| compound | functional | length of the breaking Hf-Cl bond in the transition state [Å] | absolute value of the transition-state imaginary frequency, frozen slab [cm^-1] | net Bader charge on the adsorbate in the activated complex [e] | zero-point vibrational energy correction to the forward reaction barrier [eV] |
|---|---|---|---|---|---|
| the reaction Hf(CpH)(NH2)Cl2* → Hf(CpH)(NH2)Cl* + Cl* on Hf/N-terminated HfN(100) | rev-vdW-DF2 | 3.40 | 48 | -1.24 | -0.04 |